[PBEsol] Al₂LuO₆Y in P4/mmm, no. 123, at 4.5 GPa: orientationally averaged effective hole mass (harmonic average) = 0.724 m_0